{"compound": "CsLi2H3O3", "space_group": "P21/m", "system": "K replacing Cs (KCs), 1 out of 4", "method": "RS-DDH", "calculated widest gap near the Fermi level [eV]": 8.016, "calculated gap between filled and empty levels [eV]": 8.016}
{"compound": "Zr8Rh", "space_group": "I4/mmm", "method": "HSE06", "energy of formation [eV/atom]": -0.1}
{"compound": "Pt2Pd3Cu", "space_group": "P4/mmm", "method": "GGA-PBEsol", "bulk modulus [GPa]": 226}
{"compound": "CeCu2Si2", "space_group": "I4/mmm", "system": "(100) surface, slab thickness = 4.0 Å", "method": "r²SCAN", "density of states within about 0.2 eV of the Fermi level [states/eV per atom]": 1.953}
{"compound": "ordered W0.2Mo0.8S2", "space_group": "Cm", "system": "nanosheet, 2L", "method": "optB88-vdW", "ionization energy [eV]": 5.5}
{"compound": "Y6GaSn2", "space_group": "P-62m", "system": "(10-10) surface, 21.3 Å film", "method": "r2SCAN+SOC", "remark": "doubtful: it includes the strain energy of another functional's geometry", "surface energy [J/m2]": 1.0}
{"compound": "Sn3S2SeTe3", "space_group": "R3", "method": "r2SCAN+D3(BJ)", "energy of formation [eV/atom]": -0.3}
{"compound": "antiperovskite PdCu3N", "system": "S replacing N (SN), 1 out of 8", "method": "MS1", "remark": "doubtful: it includes the strain energy of another functional's geometry", "substitution energy [eV]": 1.4}
{"compound": "TaNb2Mo13", "space_group": "P4/mmm", "method": "HISS", "calculated band gap [eV]": 0.0}
{"compound": "In5GaP4Sb2", "space_group": "Cm", "system": "Al replacing In (AlIn) (site 2 of 5), 1 out of 15", "method": "HSE12s+SOC", "calculated widest gap near the Fermi level [eV]": 0.384, "calculated gap between filled and empty levels [eV]": 0.384}
{"compound": "WRh3Al2", "space_group": "P4/mmm", "system": "(101) surface, slab thickness = 11.0 Å", "method": "HSEsol", "calculated band gap [eV]": 0.0}
{"compound": "Ag2GeTe3", "space_group": "Cc", "method": "r²SCAN", "volume [Å³/atom]": 31}
{"compound": "V6Ga2CN", "space_group": "C2/m", "method": "r²SCAN", "density [g/cm³]": 6.578, "mean distance to the nearest neighbour [Å]": 2.111, "lattice constant a [Å]": 10.17, "lattice constant b [Å]": 2.965, "lattice constant c [Å]": 7.890, "β of the conventional cell [°]": 90.42}
{"compound": "LaCu3Ge2", "space_group": "P63/mmc", "system": "(10-10) surface, slab thickness = 3.5 Å", "method": "LDA", "remark": "doubtful", "density of states within about 0.2 eV of the Fermi level [states/eV per atom]": 0.456}
{"compound": "BaMgAu2Zn2", "space_group": "P-3m1", "system": "(10-10) surface, slab thickness = 15.6 Å", "method": "PET-OMAD-S (machine-learned potential)", "surface energy [J/m2]": 0.9}
{"compound": "ScZrRh2", "space_group": "P4/mmm", "system": "W substituting for Sc, 1 in 8", "method": "r2SCAN+SOC", "substitution energy [eV]": 2.9}
{"compound": "ScZn2", "space_group": "P-62m", "system": "neutral Zn vacancy (next to 6 Sc and 3 Zn), 27-atom cell", "method": "r²SCAN", "density of states within about 0.4 eV of the Fermi level [states/eV per atom]": 0.567}
{"compound": "MgAu6", "space_group": "P4/mmm", "system": "neutral Mg-site vacancy (VMg), 28-site supercell, μ_Mg at the Mg-rich limit", "method": "r2SCAN+SOC", "remark": "doubtful: it includes the strain energy of another functional's geometry", "defect formation energy [eV]": 1.9}
{"compound": "MnFe2Co3", "space_group": "Cmmm", "system": "(010) surface, slab thickness = 4.0 Å", "method": "HSE06", "remark": "doubtful: the cells may be in different spin or electronic states, so their differences needn't come from the stated change", "density of states within about 0.2 eV of the Fermi level [states/eV per atom]": 0.244, "spin polarisation near the Fermi level [%]": -14.89}
{"compound": "Mg4La4Bi3SbO2", "space_group": "Amm2", "method": "HSE06", "density of states within about 0.4 eV of the Fermi level [states/eV per atom]": 0.370, "energy of mixing from Mg2La2Sb2O and Mg2La2Bi2O in the I4/mmm structure [meV/atom]": 1.064}
{"compound": "Sr3InAlSi2", "space_group": "Imm2", "method": "PET-OMAD-S (machine-learned potential)", "energy of formation [eV/atom]": -0.4}
{"compound": "MgZrTiO5", "space_group": "Cmc21", "system": "Sb replacing Ti (SbTi), 1 out of 6", "method": "r2SCAN+D3(BJ)-ATM", "net spin moment of the cell [μB]": 1, "largest spin moment on one atom [μB]": 0.165}
{"compound": "HfTaSi", "space_group": "P4/nmm", "method": "GGA-PBEsol", "density of states within about 0.2 eV of the Fermi level [states/eV per atom]": 0.410}
{"compound": "geikielite (MgTiO3)", "system": "Er replacing Ti (ErTi), 1 out of 8", "method": "r²SCAN", "net spin moment of the cell [μB]": 4, "largest spin moment on one atom [μB]": 3.294}